First-principles data

According to DFT (LDA), Na₂Ga₂S₃Se [R3m, No. 160] has a density of states within about 0.2 eV of the Fermi level of 0.680 states/eV per atom.
According to TPSS, Au₂Mn [I4/mmm, No. 139] has a density of states within about 0.2 eV of the Fermi level of 0.327 states/eV per atom, a mean Fermi velocity of 8.070 10⁵ m/s, a spin polarisation near the Fermi level of -5.33 % and a largest spin moment on one atom of 3.871 μB. In experiments on it, the ordered moment is 3 μB (CaC2 type, for Mn).
According to WC, MgZr₃N₄ [Pm3̄m, No. 221] has a density of states within about 0.2 eV of the Fermi level of 0.176 states/eV per atom.
At the optB88-vdW level, Ir₅NiCu₄ [P3m1, No. 156] shows a density of states within about 0.2 eV of the Fermi level of 1.074 states/eV per atom.
According to vdW-DF3-opt1, Hf₂GaN [R3̄m, No. 166] (-1.5% [112̄0] uniaxial strain) has a density of states within about 0.2 eV of the Fermi level of 0.351 states/eV per atom and a mean Fermi velocity of 5.078 10⁵ m/s.
According to DFT-r2SCAN, Nb [Im-3m] (-0.8% biaxial strain in the (110) plane) has a density of states within about 0.2 eV of the Fermi level of 1.471 states/eV per atom, a mean Fermi velocity of 5.778 10⁵ m/s, an energy relative to the unstrained cell of 0.788 meV/atom and a mean in-plane stress, positive in tension of -1.138 GPa.
At the MS2 level, Cr₃Ir [Pm3̄n, No. 223] (external pressure of 10 GPa) shows a density of states within about 0.2 eV of the Fermi level of 1.307 states/eV per atom.
At the DFT-PBEsol level, TiMoAs [P-62m] shows a density of states within about 0.2 eV of the Fermi level of 0.396 states/eV per atom.
At the LAK level, Y₃AgPd₂Si₂Ge [Amm2, No. 38] (+3% uniaxial deformation along [100], cell otherwise fixed) shows a density of states within about 0.2 eV of the Fermi level of 0.544 states/eV per atom.
According to DFT-r2SCAN, HfZrNi₂Au [Cmmm, No. 65] (+2% biaxial strain in (001), no Poisson relaxation) (remark: doubtful) has a density of states within about 0.2 eV of the Fermi level of 0.590 states/eV per atom and an energy relative to the unstrained cell of 14.09 meV/atom.
According to vdW-DF-cx, CrIr3Ru2 [Amm2] has a density of states within about 0.2 eV of the Fermi level of 0.769 states/eV per atom.
At the DFT-r2SCAN level, La3Au2Si4 [C2/m] shows a density of states within about 0.2 eV of the Fermi level of 0.461 states/eV per atom, a shear modulus (Hill average) of 57.88 GPa, a Young's modulus (Hill average) of 144.3 GPa, a Poisson's ratio (Hill average) of 0.247, a longitudinal speed of sound in a polycrystal of 4.807 km/s and a transverse speed of sound in a polycrystal of 2.788 km/s.
At the DFT (LDA) level, Nb₂CSe₂ [P3̄m1, No. 164] shows a density of states within about 0.2 eV of the Fermi level of 0.216 states/eV per atom.
According to DFT-PBEsol, HfFeIr₂Co₂Ga₂ [P4̄m2, No. 115] has a density of states within about 0.2 eV of the Fermi level of 0.406 states/eV per atom, a spin polarisation near the Fermi level of -49.14 %, a largest spin moment on one atom of 2.677 μB, a magnetocrystalline anisotropy (positive for an easy axis) of -0.066 meV/atom, a magnetocrystalline anisotropy per volume (positive for an easy axis) of -0.787 MJ/m³ and an orbital moment of the most magnetic element of 0.096 μB.
At the MS0 level, CdTi2C [R-3m] shows a density of states within about 0.2 eV of the Fermi level of 0.481 states/eV per atom and a mean Fermi velocity of 3.705 10⁵ m/s.
At the SCAN level, CsCl-type PbSe (external pressure of 4 GPa) (remark: doubtful) shows a density of states within about 0.2 eV of the Fermi level of 0.379 states/eV per atom.
At the DFT-r2SCAN level, VS [I4₁md, No. 109] shows a density of states within about 0.2 eV of the Fermi level of 0.809 states/eV per atom, a mean Fermi velocity of 2.806 10⁵ m/s, a shear modulus (Hill average) of 118.4 GPa, a Young's modulus (Hill average) of 290.5 GPa, an elastic constant C11 of 364.0 GPa and an elastic constant C12 of 94.85 GPa.
According to DFT-PBEsol, PtPd₃Ge₄ [Pm, No. 6] has a density of states within about 0.2 eV of the Fermi level of 0.267 states/eV per atom.
According to DFT-r2SCAN, Ba₂CoAuN [P4/mmm, No. 123] (+1% biaxial strain parallel to (001)) has a density of states within about 0.2 eV of the Fermi level of 0.457 states/eV per atom and a mean in-plane stress, positive in tension of 1.320 GPa.
At the DFT-HSE06 level, Mg₂Sc₆O [Fm3̄m, No. 225] (-1.2% biaxial strain parallel to (001)) shows a density of states within about 0.2 eV of the Fermi level of 0.699 states/eV per atom, an energy relative to the unstrained cell of 2.061 meV/atom and a mean in-plane stress, positive in tension of -1.375 GPa.
According to DFT (LDA), Ta₄NbMo₅ [P4/mmm, No. 123] has a density of states within about 0.2 eV of the Fermi level of 0.650 states/eV per atom.
At the v2-sregTM level, Zr₂Si [I4/mcm, No. 140] (-2.4% [110] uniaxial strain) shows a density of states within about 0.2 eV of the Fermi level of 0.553 states/eV per atom.
According to DFT-r2SCAN, Hf3Pb2 [P4/mbm] has a density of states within about 0.2 eV of the Fermi level of 0.651 states/eV per atom, a shear modulus (Hill average) of 51.09 GPa, a Young's modulus (Hill average) of 132.9 GPa, an elastic constant C11 of 165.1 GPa, an elastic constant C12 of 94.58 GPa and an elastic constant C13 of 82.43 GPa.
At the DFT-r2SCAN level, SrPdZnAsSb [P4/nmm, No. 129] shows a density of states within about 0.2 eV of the Fermi level of 0.492 states/eV per atom.
At the DFT-PBEsol level, Pb₃Hg₂Te₅ [R3̄m, No. 166] shows a density of states within about 0.2 eV of the Fermi level of 0.234 states/eV per atom.
According to DFT-PBEsol, LuAuTe₂ [R3̄m, No. 166] has a density of states within about 0.2 eV of the Fermi level of 0.121 states/eV per atom.
According to AM05, Hf₄Pd₃Au [Pm, No. 6] has a density of states within about 0.2 eV of the Fermi level of 0.929 states/eV per atom.
According to SOGGA, SrAg₂Hg₆ [Immm, No. 71] has a density of states within about 0.2 eV of the Fermi level of 0.345 states/eV per atom.
According to HSE12s+SOC, ScSi₂ [Cmcm, No. 63] has a density of states within about 0.2 eV of the Fermi level of 0.309 states/eV per atom.
According to TM, Co₅PtCu [I4mm, No. 107] has a density of states within about 0.2 eV of the Fermi level of 0.880 states/eV per atom, a spin polarisation near the Fermi level of -64.85 % and a largest spin moment on one atom of 1.782 μB.
At the DFT-PBEsol level, VCu3 [P4/mmm] shows a density of states within about 0.2 eV of the Fermi level of 0.732 states/eV per atom and a mean Fermi velocity of 3.671 10⁵ m/s.
At the TM level, WP₂ [C2/m, No. 12] (+2.25% [010]/[100] shear strain) shows a density of states within about 0.2 eV of the Fermi level of 0.293 states/eV per atom.